First-principles data

- P_Si + H near the 4H-SiC/SiO2 interface (polar faces), in the 4H-SiC, 3.2 Å away from interface 1 with SiO2, Si face (0001): HISS (remark: one site in one model; a metastable level in HSE06; the same calculation in HSE06 missed its lab check) trap energy ET − EV for the +1/0 transition, with EV of 4H-SiC 1.68 eV